Calculated properties

selenium dioxide (SeO2) [P1]
functional: HSE06+D3(BJ)
theoretical direct gap E_g,dir: 4.798 eV

potassium azide (KN3) [R-3m]
functional: HSE
theoretical E_gap: 5.47 eV

Hf3N6Ta2W [P3m1], +3% axial strain along [11-20] at fixed cross-section
functional: GGA-PBEsol
optical reflectivity at a wavelength of 589 nm: 40.70 %
n(589 nm): 2.879
extinction coefficient κ (λ = 589 nm): 2.091
n(193 nm): 2.631
extinction coefficient κ (λ = 193 nm): 1.737

MoTe6V2 [P-6m2]
functional: LDA
theoretical E_gap: 0.00 eV

BiPbRb [P63mc], +2% (11-20) biaxial strain
functional: evGW0@r2SCAN
theoretical direct gap E_g,dir: 0.553 eV

As4Ga5P [Imm2]
functional: GFN1-xTB (tight binding)
V/N: 23.7 Å3/atom

CLaRu2Si2Y [Cm]
functional: PET-OMat-S (machine-learned potential)
V/N: 17.9 Å3/atom

GaGeTa2 [P63/mmc]
functional: HSE
remark: doubtful: it includes the strain energy of another functional's geometry
formation energy: 0.04 eV atom⁻¹

NbO4Zr [Pmmm]
functional: SevenNet-0 (machine-learned potential)
lowest Γ-point phonon frequency excluding acoustic modes (imaginary reported as negative): 27.72 cm⁻¹

GeTiS2Te2 [P-3m1]
functional: BEEF-vdW
V/N: 24.8 Å3/atom

CrCo2 [Cmcm], +2% biaxial strain in the (001) plane
functional: MEAM (force field)
V/N: 11.4 Å3/atom

N6Nb3Ta5 [C2/m]
functional: GGA-PBEsol
density of electronic states g(E) within roughly 0.4 eV on either side of the Fermi level: 0.352 states/eV per atom
VRH shear modulus G: 156.4 GPa
Young's modulus (Voigt–Reuss–Hill average): 403.7 GPa
ν_H: 0.290
longitudinal sound velocity v_l (polycrystalline): 6.396 km s⁻¹
transverse acoustic velocity v_T in polycrystalline form: 3.477 km s⁻¹

AlBi2In [Amm2]
functional: N12
remark: doubtful: it includes the strain energy of another functional's geometry
energy relative to the I-42d ordering: 9.781 meV per atom

F6GaInPb [P312]
functional: HSE
theoretical E_gap: 4.14 eV

barium dititanate (BaTi2O5) [Pnma], biaxially strained by +1.5% in the (100) plane, cell otherwise fixed
functional: GGA-PBEsol
hole effective mass (harmonic mean over directions): 6.205 mₑ
E_strain: 5.037 meV per atom
average in-plane stress (σ_xx + σ_yy)/2 (tensile > 0): 4.223 GPa

B2Br5Cl [Pm], 4 GPa
functional: rev-vdW-DF2
theoretical direct gap E_g,dir: 3.292 eV